DFT results

| Formula | Symmetry | Theory | Magnetic moment [μB per atom] |
|---|---|---|---|
| Sr2AgHgSnSb | P3m1 | r2SCAN+rVV10 | 0.0 |
| Sr2Mg10Cd2Sn7 | I4mm, tetragonal | r²SCAN | 0.0 |